| Crystal | Space group | System | Functional | Remark | Result |
|---|---|---|---|---|---|
| monoclinic Al₅CuNi₂ | P2 | - | r2SCAN | - | a 4.548 angstrom; unit cell dimension b 5.203 angstrom; cell length c 4.625 angstrom; density ρ 4.989 g/cm3; mean nearest-neighbour distance 2.516 angstrom; Cu–neighbour distance averaged over the 12 closest atoms 2.639 angstrom |
| trigonal GaIn₂La₃ (101̄0) surface | P3̄m1 | d_slab = 14.1 Å | PET-OMAD-S (machine-learned potential) | - | surface energy per unit area 0.69 J/m² |
| rhombohedral Zn₂Cd₅S₆Se | R3m | neutral Zn-on-Cd antisite (site 3 of 5), periodic cell with 42 atoms | r2SCAN | - | average outward breathing displacement of the defect's nearest neighbours -0.167 angstrom; maximum host-atom displacement 0.198 angstrom |
| rhombohedral AlPd₄YMg₂ (112̄0) surface | R3̄m | d_slab = 11.3 Å | r2SCAN | - | vacuum work function 3.94 eV |
| orthorhombic RhSb (001) surface | Pnma | d_slab = 15.8 Å | vdW-DF3-opt1 | doubtful: it includes the strain energy of another functional's geometry | surface energy per unit area 1.19 J/m² |
| tetragonal Ga₂YSb | P4/mmm | Sn dopant on a Sb site, 1-in-8 replacement | r2SCAN | - | D(E) averaged from about 0.4 eV below to about 0.4 eV above EF 0.356 states/eV per atom |
| Y2SiSe | P4/mmm | neutral Y vacancy (next to 2 Se and 4 Si), 32-atom cell | r²SCAN+SOC | - | D(E) averaged from about 0.4 eV below to about 0.4 eV above EF 0.322 states/eV per atom |
| monoclinic ZnCd₂SeSTe | Cm | - | mBEEF | doubtful: it includes the strain energy of another functional's geometry | energy relative to the composition-weighted average of Cd₂ZnS₂Te and Cd₂ZnSe₂Te in their P3m1 forms 1.155 meV per atom |
| Sr2Cu | C2/m | - | PBEsol | - | D(E) averaged from about 0.2 eV below to about 0.2 eV above EF 0.752 states/eV per atom; Voigt–Reuss–Hill shear modulus 10.23 GPa; Young's modulus (Voigt–Reuss–Hill average) 25.57 GPa; ν (Hill average) 0.250; longitudinal wave velocity of the polycrystalline aggregate 2.896 km s⁻¹; S-wave velocity of the polycrystalline material 1.672 km s⁻¹ |
| orthorhombic In₅Hf₆Sb (010) surface | Cmmm | d_slab = 13.2 Å | HSE06 | doubtful: it includes the strain energy of another functional's geometry | surface energy per unit area 1.32 J/m² |
| tetragonal Al₂CuIrRu₂ | P4/mmm | - | HSE06 | - | calculated Eg 0.00 eV |
| tetragonal AuPtK₅O₂ | P4/mmm | neutral vacant K site (14-fold site), periodic cell with 36 atoms | r2SCAN | - | average outward breathing displacement of the defect's nearest neighbours 0.111 angstrom; maximum host-atom displacement 0.200 angstrom |
| rhombohedral PtCoGe₄ (112̄0) surface | R3̄m | d_slab = 8.1 Å | r2SCAN | - | mean nearest-neighbour distance 2.415 angstrom; vertical distance between the film's topmost and bottommost nuclei 6.336 angstrom; minimum interatomic distance 2.344 angstrom |
| tetragonal MnSr₂O₃F (100) surface | P4/nmm | d_slab = 3.8 Å | HSE12s | not the ground state | magnetic moment 0.57 μB/atom |
| monoclinic Ge₇S₂SeTe₄ | Cm | Sb dopant on a Te site (site 4 of 4), 1-in-12 replacement | r2SCAN | doubtful: it relaxed to a cell whose proportions differ from the given one's by over 8% | calculated energy gap between occupied and unoccupied states 0.000 eV |
| monoclinic Mo₃S₂Se₄ | Cm | nanosheet, number of layers: 2 | r²SCAN+D3(BJ) | doubtful | VBM depth below vacuum 4.94 eV |